Computed values

Rh2HfSn in I4/mmm, #139, face: (1 1 2) | DFT (r2SCAN) | surface energy of the lowest termination of (112) 1.04 J/m² | work function of the lowest termination of (112) 4.61 eV
Pt27Cu5 in I4/mmm, #139, face: (1 1 2) | DFT (r2SCAN) | surface energy of the lowest termination of (112) 1.51 J/m²